Simulation summary

Heusler AlRu2Ta in Fm-3m by BEEF-vdW => lowest optical phonon frequency at Γ (imaginary shown as negative) 170.0 cm-1
ScCsTe2 in R3m by M05 => theoretical minimum vertical band gap 2.857 eV
HfZrCrN3 in C2 by r2SCAN+rVV10 => magnetization M 0.43 μB per atom
ordered Mg0.5Zn0.5Se in P-4m2, under +2.25% shear between [100] and [001] by DD-r2SCANH => theoretical minimum vertical band gap 3.356 eV
TaNaLi2S4 in P-42m, +1.5% equibiaxial strain in (001) by r²SCAN => low-frequency dielectric constant 3.6
PtRu3Sc2 in R-3m by SevenNet-0 (machine-learned potential) => bulk elastic modulus 185 GPa
ordered BaGa0.5Al0.5 in R3m, (0001)-plane biaxial strain: +4.5%, cell clamped out of plane by r²SCAN => average distance from each atom to its closest neighbor 3.155 Å, d_min(Al–first shell) 2.713 Å, maximum first-shell bond length around aluminum 2.713 Å
zinc blende cadmium(II) selenide, -1% equibiaxial strain in (110) by r²SCAN => strain energy Es 1.370 meV/atom, half-trace of the in-plane stress tensor (compression negative) -0.757 GPa